Simulation summary

Within DFT-r2SCAN, an O atom (bonded to 1 Ga and 3 Zn at 1.86 to 2.07 Å) in amorphous indium gallium zinc oxide with an atomic ratio of In:Ga:Zn = 1:3:2 (non-defective cell, melt-quench realization 5) (remark: such values missed their lab check; a learned potential made the glass) is found to have a quadrupole coupling C_Q of ¹⁷O of -3.04 MHz and a field-gradient asymmetry η of 0.78.
the aqueous oxidation of the Ge-Ge bond of Ge(SiH3)2(OH)-GeH3 (a cluster model of SiGe) by HO2⁻ (concerted oxidation with 3 additional explicit waters, etchant concentration 1 mol L⁻¹) was studied in PBE0-D3(BJ)/SMD//B3LYP-D4 (remark: this method missed its lab check; ωB97M-V's barriers for Ge and SiGe are far above those from measured etch rates), where its Gibbs energy barrier at 25 °C (largest rise from the reactants or any minimum reached first) equals 68.6 kJ/mol and its log10 of the Eyring rate per bond in s⁻¹ (25 °C, 1 mol/L of etchant) equals 0.8.
gas-phase dissociative attachment (e + Ru(CO)3(PH3) → CO + Ru(CO)2(PH3)⁻) was studied in PBE0-D3(BJ)//ωB97X-D3(BJ) (remark: not checked against measurements), where its thermochemical threshold energy at 0 K equals 0.65 eV.
Within PBE0-D3(BJ), the gas-phase reaction Al(iPrCp)3 → Al(iPrCp)2 + iPrCp (remark: not checked against measurements) is found to have a bond dissociation enthalpy at 298 K of 263.4 kJ/mol and a reaction entropy at 298 K and 1 bar of 226 J/(mol K).
Within scalar-relativistic LDA, an isolated N⁰–Pt⁰ atom pair (lowest state found, impact parameter b = 0, vs. Ecm) (remark: not checked against measurements) is found to have a distance of closest approach (at 300 eV) of 0.669 Å, a distance of closest approach (at 1000 eV) of 0.4697 Å and a distance of closest approach (at 3000 eV) of 0.3162 Å.
Within PBEsol (partly with r²SCAN force constants) + T-matrix, substitutional Ca on the Si site (Ca_Si) in zinc-blende Ge0.5Si0.5 (off-center calcium in the -2 charge state, ordered host model) (remark: not checked against measurements; from a small supercell, whose images affect the defect strongly; the real, disordered material conducts heat much less well; rough, as an atom is too loosely held to be harmonic) is found to have a resonant phonon-scattering frequency of 1.5 THz.
the Ru/a-W2N/Ru junction with an approximately 10 Å film of melt-quenched W2N between hcp Ru(0001) slabs (ensemble mean of 3 small samples, stack listed upward from the bottom, close-packed rows parallel) was studied in r²SCAN + Landauer transport (remark: this method missed its lab check on sharp joins of pure metals; a learned potential made the glass), where its specific resistance equals 2.79 fΩ m².
CF3 adsorbed on Ru(0001), with a quarter layer of O in hcp hollows (2×2) (coverage 0.99 per nm², intact) was studied in r²SCAN+rVV10, where its net Bader charge on the adsorbate equals -0.45 e, its work function change on adsorption equals 0.47 eV and its magnitude of the adsorbate's Hirshfeld spin moment equals 0.00 μB.